First-principles data

Ti₃Ru₂Sn₃ (P6̄2m)
functional: MACE-MPA-0 (machine-learned potential)
min. optical phonon freq. at Γ (imag. as negative): 75.16 1/cm

Rb₂RuCl₅Br (I4mm), (100) facet, 14.1-Å-thick slab
functional: DFT (r2SCAN)
net spin moment: 0.22 Bohr magnetons per atom

Sc7Te (Cmcm), S substituting for Te, 1 in 4
functional: DFT (r2SCAN)
ΔE_sub: -1.02 eV

Pb₂Cd₆Se₅Te₃ (P1), neutral antisite Cd on the Te sublattice (site 3 of 3), 32 atoms per supercell, pure elements as reference
functional: PET-OMat-S (machine-learned potential)
formation energy: 2.23 eV

Cs₂LiIrBr₆ (P3̄m1), (112̄0) facet, 7.4-Å-thick slab
functional: HISS
remark: doubtful: it includes the strain energy of another functional's geometry
surface energy: 0.13 J m-2

ScGa₄Al₃N₈ (Cm), neutral O interstitial defect, 32 atoms per supercell, pure elements as reference
functional: SCAN+rVV10
remark: doubtful: it includes the strain energy of another functional's geometry
formation energy: 0.08 eV

CaPdAuGa2 (P4/nmm), (100) surface, 4.2 Å film
functional: DFT-PBEsol
remark: doubtful
average DOS within approximately ±0.2 eV of the Fermi level: 0.333 states/eV per atom

NbW₈ (I4/mmm), (100) facet, 9.5-Å-thick slab
functional: DFT-PBEsol
average DOS within approximately ±0.2 eV of the Fermi level: 0.715 states/eV per atom

Rb₃TiCl₆ (R3̄)
functional: hybrid DFT (HSE06)
ΔH_f: -2.05 eV/atom

Ag₉Al₂Sn (P4/mmm), neutral missing Ag atom (site 3 of 4), 24-site supercell
functional: DFT (r2SCAN)
average DOS within approximately ±0.4 eV of the Fermi level: 0.311 states/eV per atom

B2 TiRu (Pm3̄m), Gd replacing Ti, sublattice concentration 1/16
functional: DFT (r2SCAN)
remark: doubtful: it includes the strain energy of another functional's geometry
ΔE_sub: 2.37 eV

Pd₃Sb₂S₂ (I2₁3), neutral antisite Sb on the S sublattice, 28-site supercell
functional: DFT (r2SCAN)
remark: doubtful
average outward movement of the atoms coordinating the defect site: 0.045 Å

SrPb2Te2Se (C2/m)
functional: hybrid DFT (HSE06)
V/N: 33.7 A^3/atom

NbRh, (001) film, about 11 Å thick
functional: optB86b-vdW+SOC
calculated band gap: 0.00 eV

BeZnSe₂ (Pmn2₁), (110) facet, 10.2-Å-thick slab
functional: HSEsol
remark: doubtful: it includes the strain energy of another functional's geometry
surface energy: 0.96 J m-2

Y₈C₃NSe₄ (R3̄m), Te replacing Se (site 1 of 2), sublattice concentration 1/8
functional: hybrid DFT (HSE06)
ΔE_sub: 1.52 eV

In₅AsSb₄ (Imm2), (010) facet, 11.4-Å-thick slab
functional: DFT-PBEsol
EA: 4.11 eV

CrI3 (R-3), sheet, 1 layer
functional: rVV10
average nearest-neighbor distance: 2.756 Å
height difference Δz between the highest and lowest atoms: 3.175 Å
cell parameter a: 6.944 Å

InGa₇P₂As₆ (Cmm2), neutral Ga interstitial, 32 atoms per supercell, pure elements as reference
functional: DFT (r2SCAN)
formation energy: 3.47 eV

RuBiPb (Fdd2)
functional: DFT (r2SCAN)
bulk modulus: 80 GPa

Sr3Mg9Zn2 (Immm), neutral Sr vacancy (17-fold site), 42-atom cell
functional: hybrid DFT (HSE06)
average DOS within approximately ±0.4 eV of the Fermi level: 0.450 states/eV per atom

Sc₂CoRh₃Sn₂ (Fmmm)
functional: hybrid DFT (HSE06)
ΔH_f: -0.80 eV/atom

chalcopyrite CuBSe₂, (110) facet, 3.7-Å-thick slab
functional: DFT (LDA)
ionisation energy: 5.86 eV

Ti2VO5 (C2/c), Pb substituting for Ti, 1 in 8
functional: DFT (r2SCAN)
net spin magnetic moment per cell: 10 Bohr magnetons
largest atomic spin magnetic moment: 1.949 Bohr magnetons